According to DFT-r2SCAN, Al3P2Sb (space group P3m1) (ε_[11-20] = -1.6%, uniaxial) (remark: without LO-TO splitting) has a top zone-centre optical mode of 443 1/cm.